Relaxed structures from a DFT study of Be on In's site at the In core of the perfect 60° dislocation in InP (F-43m)

They can include metastable forms and reference structures, such as a clean host or a free molecule. Learned potentials proposed many of the starting structures, and made any amorphous part.

The defect in the dipole's cell (BeIn287P288, net moment 1 μB), relaxed in r2SCAN:
576
Lattice="19.6787 -20.5315 -0.9592 23.5939 20.5315 0.4259 0 0 16.707" pbc="T T T"
P 25.778 -0.472 -0.335
P 23.925 -3.848 -0.063
In 19.053 -2.97 -0.067
In 26.334 -2.992 -0.055
P 16.711 -3.876 0.04
P 21.71 -7.25 0.125
P 29.058 -7.218 0.137
In 24.115 -6.406 0.091
P 31.462 -3.643 0.074
P 21.519 -17.536 0.215
In 23.981 -16.663 0.206
P 24.139 -14.097 0.226
In 26.585 -13.267 0.23
P 26.634 -10.683 0.193
In 21.786 -9.807 0.202
In 29.067 -9.823 0.217
In 16.908 -6.413 0.209
In 31.476 -6.27 0.187
P 11.417 -0.631 0.235
In 16.875 -16.606 0.277
P 16.969 -14.071 0.342
In 19.37 -13.213 0.267
P 19.386 -10.665 0.264
In 14.626 -9.84 0.402
P 14.552 -7.313 0.412
P 12.249 -10.705 0.54
In 12.058 -3.083 0.456
In 33.956 -2.825 0.497
In 9.824 -6.618 0.645
P 42.117 -0.463 0.593
In 37.772 0.663 0.629
P 7.412 -7.345 0.771
P 9.799 -4.13 0.803
In 31.645 0.683 0.82
P 38.036 3.138 0.787
In 5.35 -2.943 0.934
In 35.865 7.314 0.895
P 34.117 -0.257 1.009
In 33.532 4.016 0.972
P 33.473 6.526 1.021
P 6.033 -0.456 1.143
In 1.31 0.466 1.111
P 31.18 3.166 1.14
In 31.023 10.668 1.115
In 8.569 0.382 1.164
P 9.216 2.895 1.195
In 28.676 7.336 1.203
P 28.625 9.863 1.222
In 11.8 3.605 1.28
P 11.777 6.252 1.257
P 26.325 6.41 1.311
In 14.192 7.209 1.321
P 14.207 9.826 1.257
P 21.486 9.816 1.344
In 16.639 10.682 1.325
In 23.887 10.687 1.312
P 23.948 13.246 1.348
P 16.714 13.271 1.328
In 26.344 14.143 1.302
P 16.865 2.958 1.445
In 26.485 3.861 1.354
P 19.119 6.395 1.384
In 21.526 7.252 1.373
In 19.162 14.095 1.368
P 19.383 16.663 1.43
P 26.535 16.694 1.396
In 21.845 17.544 1.438
P 14.925 -0.553 1.469
P 24.133 2.959 1.477
In 19.273 3.828 1.476
In 17.268 0.406 1.632
P 22.18 -0.457 1.726
P 29.512 -0.387 1.705
In 24.552 0.424 1.723
P 20.281 -3.846 2.042
In 22.663 -2.985 2.002
P 27.657 -3.804 2.073
In 15.499 -3.003 2.111
In 30.083 -2.887 2.113
P 25.368 -7.246 2.193
In 20.486 -6.397 2.208
In 27.788 -6.381 2.212
In 20.369 -16.655 2.311
P 20.529 -14.097 2.349
In 22.948 -13.232 2.316
P 22.992 -10.667 2.292
P 30.277 -10.729 2.318
In 25.413 -9.819 2.275
P 18.107 -7.273 2.298
P 32.718 -7.164 2.299
P 17.942 -17.561 2.355
In 15.796 -13.236 2.45
In 18.186 -9.82 2.359
In 35.181 -6.36 2.442
P 15.803 -10.697 2.48
In 13.359 -6.478 2.514
P 13.219 -3.958 2.522
P 35.339 -3.77 2.473
In 37.856 -2.995 2.54
In 11.048 -9.912 2.646
P 11.013 -7.404 2.716
P 38.498 -0.473 2.717
In 41.004 0.445 2.689
In 6.285 -6.454 2.877
In 8.768 -3.178 2.92
Be 34.491 0.795 2.871
In 36.88 3.921 2.928
P 6.367 -3.917 3.003
P 34.555 2.92 2.997
P 36.998 6.444 2.975
In 32.268 7.343 3.115
P 2.435 -0.434 3.192
In 4.911 0.456 3.226
In 29.97 3.97 3.228
P 32.226 9.859 3.184
P 9.518 -0.736 3.283
P 5.482 2.986 3.252
In 7.994 3.792 3.279
P 8.108 6.378 3.283
P 29.888 6.499 3.261
In 10.573 7.183 3.333
In 13.003 10.745 3.331
In 27.45 10.717 3.319
In 13.56 0.257 3.434
P 13.144 2.84 3.391
P 15.456 6.372 3.426
In 25.125 7.27 3.401
P 17.858 9.821 3.419
P 25.072 9.823 3.394
In 20.281 10.67 3.434
P 27.479 13.256 3.379
In 22.776 14.109 3.443
P 27.669 3.005 3.46
In 15.56 3.783 3.502
In 22.914 3.84 3.548
P 22.742 6.396 3.465
In 17.877 7.241 3.463
P 20.356 13.238 3.453
P 22.996 16.669 3.518
In 25.421 17.582 3.496
P 20.53 2.972 3.582
In 28.199 0.511 3.724
P 18.55 -0.453 3.763
P 25.847 -0.448 3.82
In 20.926 0.427 3.776
P 23.933 -3.839 4.117
In 19.052 -2.97 4.11
In 26.341 -2.976 4.124
P 16.711 -3.877 4.217
P 31.567 -3.563 4.248
P 21.712 -7.251 4.302
P 29.089 -7.189 4.312
In 24.117 -6.4 4.268
P 21.521 -17.536 4.391
In 16.809 -16.667 4.45
In 23.982 -16.661 4.383
P 24.143 -14.093 4.403
In 26.59 -13.258 4.407
In 19.35 -13.234 4.442
P 19.381 -10.68 4.441
P 26.645 -10.672 4.369
In 21.781 -9.811 4.378
In 29.08 -9.802 4.392
In 16.906 -6.414 4.386
In 31.513 -6.212 4.362
P 11.416 -0.632 4.41
P 16.953 -14.118 4.521
In 34.182 -2.786 4.54
In 14.621 -9.843 4.58
P 14.55 -7.315 4.589
In 12.057 -3.084 4.633
P 12.243 -10.71 4.719
P 34.837 -0.256 4.673
In 9.823 -6.618 4.822
P 42.12 -0.469 4.759
In 37.355 0.47 4.803
P 7.411 -7.346 4.947
P 9.798 -4.13 4.98
P 38.004 2.963 4.96
In 5.349 -2.943 5.111
In 33.495 3.981 5.089
In 35.851 7.308 5.079
P 33.461 6.502 5.168
P 6.033 -0.457 5.318
In 8.568 0.383 5.341
In 1.31 0.465 5.281
P 31.124 3.164 5.316
In 31.023 10.667 5.287
P 9.217 2.895 5.372
P 11.779 6.254 5.434
In 28.68 7.33 5.352
P 14.208 9.829 5.433
P 28.626 9.858 5.39
In 11.801 3.606 5.457
In 26.47 3.869 5.544
P 26.325 6.415 5.487
In 14.193 7.212 5.498
P 21.486 9.816 5.522
In 16.64 10.69 5.499
In 23.887 10.687 5.488
P 23.946 13.246 5.525
P 16.71 13.281 5.492
In 19.159 14.109 5.537
In 26.342 14.143 5.479
P 14.924 -0.553 5.646
P 16.865 2.959 5.621
P 19.119 6.396 5.561
In 21.526 7.252 5.551
P 19.368 16.679 5.592
P 26.534 16.694 5.574
In 21.836 17.541 5.61
P 24.124 2.96 5.65
In 19.273 3.829 5.651
In 17.267 0.406 5.807
P 22.189 -0.454 5.892
P 29.338 -0.427 5.897
In 24.565 0.426 5.864
P 20.283 -3.843 6.219
P 27.68 -3.805 6.242
In 22.664 -2.982 6.179
In 15.499 -3.002 6.287
In 30.123 -2.899 6.282
In 31.426 0.845 6.285
In 25.415 -9.817 6.449
P 25.373 -7.244 6.367
In 20.489 -6.394 6.383
In 27.795 -6.38 6.383
P 17.937 -17.568 6.524
In 20.359 -16.658 6.482
P 20.527 -14.1 6.523
In 22.946 -13.232 6.49
P 22.993 -10.667 6.467
P 30.28 -10.723 6.494
In 18.193 -9.815 6.533
P 18.111 -7.269 6.474
P 32.725 -7.154 6.474
In 15.81 -13.224 6.621
In 35.186 -6.347 6.61
P 35.359 -3.756 6.641
P 15.811 -10.688 6.655
In 13.359 -6.477 6.69
P 13.219 -3.957 6.699
In 37.88 -2.98 6.737
In 11.047 -9.909 6.823
P 38.526 -0.471 6.84
In 40.986 0.441 6.842
P 11.013 -7.402 6.892
In 34.077 0.688 6.979
In 6.284 -6.454 7.054
In 8.766 -3.177 7.097
In 36.964 3.933 7.066
P 37.02 6.458 7.148
P 6.366 -3.917 7.181
P 34.581 3.163 7.203
In 32.278 7.334 7.274
P 2.437 -0.434 7.364
In 4.912 0.456 7.401
P 5.484 2.986 7.428
In 29.939 4.047 7.392
P 29.878 6.553 7.443
P 32.228 9.854 7.353
P 9.519 -0.735 7.46
In 7.995 3.794 7.455
P 8.11 6.38 7.459
In 10.575 7.187 7.508
In 27.451 10.713 7.491
In 13.005 10.752 7.505
In 13.559 0.258 7.611
P 13.145 2.841 7.568
P 27.664 3.008 7.643
P 15.457 6.373 7.603
P 22.743 6.398 7.643
In 17.878 7.243 7.64
In 25.125 7.275 7.579
P 17.859 9.823 7.593
P 25.07 9.827 7.572
In 20.28 10.675 7.609
P 20.351 13.245 7.625
P 27.478 13.253 7.555
In 22.773 14.111 7.62
In 15.562 3.784 7.678
In 22.91 3.841 7.727
P 22.99 16.671 7.693
In 25.417 17.583 7.672
P 20.526 2.974 7.759
P 18.552 -0.451 7.935
In 20.928 0.429 7.944
In 28.083 0.492 7.938
P 25.765 -0.473 8.008
P 23.934 -3.846 8.29
In 19.051 -2.969 8.286
In 26.347 -2.99 8.294
In 24.118 -6.405 8.444
P 16.71 -3.875 8.393
P 31.573 -3.572 8.439
P 26.645 -10.672 8.545
P 21.712 -7.254 8.477
P 29.088 -7.191 8.489
In 31.514 -6.225 8.542
P 21.522 -17.536 8.561
In 16.821 -16.672 8.625
In 23.982 -16.66 8.556
P 24.143 -14.093 8.577
In 26.59 -13.258 8.582
In 19.353 -13.235 8.618
P 19.383 -10.68 8.616
In 21.782 -9.813 8.554
In 29.08 -9.804 8.569
In 16.907 -6.412 8.561
P 11.416 -0.629 8.59
P 16.958 -14.12 8.694
In 14.624 -9.84 8.755
P 14.551 -7.312 8.765
In 12.057 -3.082 8.809
In 34.193 -2.889 8.755
P 12.247 -10.708 8.894
P 42.128 -0.463 8.917
In 9.822 -6.616 8.998
P 35.024 -0.421 9.03
In 37.482 0.44 8.964
P 7.412 -7.349 9.121
P 38.021 2.958 9.131
P 9.798 -4.128 9.156
In 35.86 7.308 9.25
In 5.345 -2.944 9.289
In 33.458 4.053 9.312
P 33.45 6.56 9.367
P 6.03 -0.457 9.497
In 8.567 0.383 9.518
In 1.311 0.466 9.452
P 9.217 2.895 9.548
P 31.103 3.177 9.472
In 28.671 7.344 9.547
In 31.026 10.663 9.459
In 11.801 3.607 9.633
P 11.779 6.254 9.609
P 14.208 9.83 9.608
P 28.624 9.869 9.571
In 26.467 3.871 9.729
P 19.12 6.401 9.74
P 26.321 6.416 9.666
In 14.193 7.212 9.674
In 21.527 7.257 9.729
P 21.483 9.822 9.7
In 16.64 10.691 9.673
In 23.886 10.69 9.668
P 16.709 13.281 9.665
P 23.941 13.25 9.705
In 19.159 14.103 9.718
In 26.34 14.143 9.656
P 14.928 -0.55 9.822
P 16.868 2.96 9.799
P 24.12 2.962 9.83
In 19.276 3.832 9.832
P 19.379 16.669 9.781
P 26.527 16.696 9.753
In 21.841 17.548 9.79
In 17.272 0.408 9.983
P 22.16 -0.461 10.072
P 29.334 -0.425 10.061
In 24.524 0.427 10.058
P 20.28 -3.847 10.393
P 27.675 -3.807 10.421
In 22.661 -2.987 10.351
In 31.448 0.832 10.375
P 25.372 -7.246 10.544
In 15.5 -3 10.463
In 30.114 -2.898 10.461
P 22.994 -10.666 10.644
In 25.416 -9.819 10.626
P 18.109 -7.271 10.649
In 20.487 -6.397 10.558
In 27.794 -6.383 10.56
P 17.957 -17.564 10.7
In 20.374 -16.654 10.656
P 20.533 -14.097 10.7
In 22.95 -13.231 10.667
P 30.277 -10.728 10.67
In 18.192 -9.816 10.708
P 32.723 -7.166 10.655
In 15.811 -13.226 10.79
P 15.81 -10.689 10.83
In 35.191 -6.388 10.805
In 13.36 -6.473 10.866
P 13.22 -3.953 10.875
P 35.373 -3.809 10.859
In 37.888 -2.993 10.922
In 11.048 -9.903 10.995
P 38.598 -0.493 11.031
In 41.036 0.441 11.019
P 11.014 -7.397 11.068
In 6.287 -6.458 11.23
In 34.069 0.661 11.181
In 36.958 3.93 11.221
In 8.768 -3.178 11.273
P 37.02 6.454 11.321
P 6.368 -3.92 11.356
P 34.577 3.144 11.374
P 2.426 -0.431 11.545
In 32.264 7.362 11.473
P 32.224 9.875 11.539
P 9.519 -0.735 11.637
In 4.905 0.456 11.579
P 5.48 2.986 11.604
In 7.993 3.793 11.631
In 29.94 4.032 11.585
P 8.108 6.378 11.635
P 29.876 6.544 11.624
P 13.145 2.842 11.744
In 10.573 7.183 11.685
P 25.073 9.824 11.749
In 13.003 10.742 11.682
In 27.451 10.717 11.673
P 27.479 13.256 11.732
In 13.561 0.258 11.787
P 27.663 2.998 11.82
P 15.457 6.374 11.778
P 22.744 6.397 11.821
In 17.876 7.251 11.818
In 25.128 7.271 11.763
P 17.852 9.835 11.777
In 20.277 10.679 11.79
P 20.344 13.25 11.813
In 22.767 14.117 11.801
P 20.532 2.974 11.939
In 15.563 3.785 11.855
In 22.918 3.841 11.913
P 22.98 16.678 11.881
In 25.411 17.585 11.853
P 18.549 -0.451 12.116
In 20.924 0.429 12.131
In 28.074 0.478 12.108
P 25.75 -0.475 12.179
P 23.924 -3.85 12.465
In 19.053 -2.969 12.462
In 26.332 -2.992 12.468
In 24.113 -6.409 12.619
P 16.711 -3.874 12.569
P 31.561 -3.582 12.614
P 21.523 -17.534 12.743
In 23.984 -16.661 12.735
P 26.643 -10.675 12.722
In 21.782 -9.813 12.73
In 29.078 -9.81 12.747
P 21.708 -7.255 12.653
P 29.082 -7.198 12.666
In 16.908 -6.411 12.737
In 31.507 -6.234 12.72
In 16.84 -16.66 12.793
P 24.143 -14.094 12.755
In 26.59 -13.261 12.76
In 19.358 -13.231 12.793
P 19.382 -10.678 12.792
P 11.417 -0.629 12.765
P 16.962 -14.111 12.867
In 14.625 -9.837 12.928
P 14.551 -7.31 12.94
In 12.058 -3.082 12.986
In 34.178 -2.925 12.951
P 12.246 -10.701 13.067
P 42.122 -0.463 13.12
In 37.522 0.462 13.106
In 9.824 -6.617 13.176
P 35.093 -0.468 13.201
P 7.413 -7.346 13.303
P 9.799 -4.128 13.333
P 38.039 2.973 13.289
In 35.856 7.318 13.416
In 5.349 -2.944 13.463
In 33.453 4.045 13.477
P 33.452 6.554 13.545
In 1.313 0.467 13.642
In 31.025 10.667 13.65
P 6.029 -0.456 13.672
In 8.566 0.382 13.694
P 9.216 2.895 13.724
P 31.104 3.174 13.66
In 28.674 7.339 13.73
In 11.8 3.605 13.81
P 11.778 6.253 13.786
P 26.327 6.406 13.847
P 14.208 9.827 13.786
P 28.625 9.865 13.75
In 23.887 10.69 13.842
In 26.342 14.143 13.833
In 26.494 3.856 13.925
P 19.12 6.398 13.914
In 14.193 7.21 13.851
In 21.527 7.253 13.906
P 21.485 9.818 13.874
In 16.636 10.698 13.866
P 23.945 13.249 13.878
P 16.697 13.293 13.883
In 19.15 14.11 13.908
P 26.533 16.695 13.926
P 14.926 -0.552 14
P 16.866 2.959 13.976
P 24.137 2.962 14.014
In 19.274 3.83 14.007
P 19.353 16.682 13.994
In 21.825 17.547 13.981
P 29.31 -0.442 14.209
In 17.269 0.407 14.163
In 24.543 0.426 14.247
P 22.173 -0.457 14.255
In 22.662 -2.985 14.53
In 31.454 0.793 14.489
P 20.281 -3.844 14.571
P 27.648 -3.822 14.592
In 15.5 -3.002 14.64
In 30.075 -2.907 14.616
P 25.361 -7.254 14.72
In 20.489 -6.394 14.736
In 27.781 -6.395 14.735
In 20.373 -16.653 14.837
In 22.949 -13.233 14.844
P 22.99 -10.669 14.821
P 30.276 -10.73 14.849
In 25.411 -9.825 14.803
P 18.11 -7.267 14.826
P 32.716 -7.169 14.833
P 17.946 -17.553 14.885
P 20.53 -14.096 14.879
In 18.195 -9.811 14.884
In 15.816 -13.215 14.961
P 15.811 -10.681 15.005
In 13.361 -6.476 15.043
In 35.166 -6.338 15.015
P 13.22 -3.956 15.052
P 35.285 -3.733 15.134
In 37.823 -2.996 15.13
In 11.05 -9.908 15.175
P 11.015 -7.401 15.246
P 38.524 -0.474 15.238
In 41.024 0.453 15.214
In 34.148 0.661 15.288
In 6.285 -6.453 15.408
In 36.967 3.96 15.359
P 6.367 -3.917 15.533
In 8.768 -3.178 15.45
P 34.601 3.14 15.533
P 37.021 6.477 15.489
P 2.434 -0.432 15.727
In 32.273 7.343 15.661
P 32.23 9.861 15.721
P 9.519 -0.736 15.813
In 4.911 0.456 15.757
P 5.482 2.986 15.782
In 7.994 3.792 15.809
In 29.988 4.034 15.784
P 8.107 6.377 15.813
P 29.879 6.545 15.808
P 13.143 2.84 15.922
In 10.573 7.182 15.862
In 25.127 7.272 15.935
P 25.071 9.824 15.924
In 13.003 10.739 15.859
In 27.452 10.713 15.851
P 27.48 13.254 15.909
In 13.56 0.257 15.964
P 27.71 2.974 16.007
In 15.561 3.783 16.032
P 15.456 6.371 15.956
P 22.744 6.395 15.996
In 17.877 7.24 15.993
P 17.859 9.82 15.951
In 20.281 10.671 15.964
P 20.355 13.239 15.983
In 22.775 14.11 15.975
In 25.421 17.584 16.027
P 20.529 2.972 16.114
In 22.914 3.838 16.086
P 22.995 16.67 16.051
P 18.552 -0.452 16.295
In 20.927 0.428 16.31
In 28.124 0.437 16.312
